{"formula": "O vacancy with added H near the interface of amorphous Al₂O₃ on ZnO(112̄0)", "case": "0.5 Å into the a-Al₂O₃ from interface 1", "xc": "TASK", "remark": "one site in one model; the passivant doesn't stay bonded at the defect; its depth differs with its charge; the same calculation in HSE06 missed its lab check", "(+3/+1) charge transition level above the VBM of ZnO [eV]": 1.66}